First-principles data

formula; case; theory; remark; result
Ca–Cr pair (neutral atoms, isolated); lowest state found, referenced to the free atoms; scalar-relativistic ωB97M-V; not checked against measurements; "interaction energy at a separation of 1.8 Å 3.555 eV; interaction energy at a separation of 2 Å 2.290 eV; interaction energy at a separation of 2.2 Å 1.104 eV; interaction energy at a separation of 2.4 Å 0.330 eV; interaction energy at a separation of 2.6 Å -0.120 eV"
an isolated pair of neutral Se and Pb atoms; lowest electronic state found, relative to the separate atoms; scalar-relativistic CCSD(T); not checked against measurements; "interaction energy at a separation of 0.7 Å 1037.9 eV; interaction energy at a separation of 0.8 Å 629.2 eV; interaction energy at a separation of 0.9 Å 386.6 eV; interaction energy at a separation of 1 Å 240.3 eV"
system of two uncharged Ca atoms in free space; lowest state found, referenced to the free atoms; scalar-relativistic CCSD(T); not checked against measurements; "interaction energy at a separation of 0.6 Å 538.8 eV; interaction energy at a separation of 0.7 Å 339.2 eV; interaction energy at a separation of 0.8 Å 211.3 eV; interaction energy at a separation of 0.9 Å 135.6 eV; interaction energy at a separation of 1 Å 93.99 eV; interaction energy at a separation of 1.1 Å 67.46 eV"
an isolated pair of neutral Ti atoms; lowest electronic state found, relative to the separate atoms; scalar-relativistic LDA; not checked against measurements; "interaction energy at a separation of 0.5 Å 932.7 eV; interaction energy at a separation of 0.6 Å 528.7 eV; interaction energy at a separation of 0.7 Å 285.5 eV; interaction energy at a separation of 0.8 Å 162.0 eV; interaction energy at a separation of 0.9 Å 99.93 eV; interaction energy at a separation of 1 Å 59.47 eV"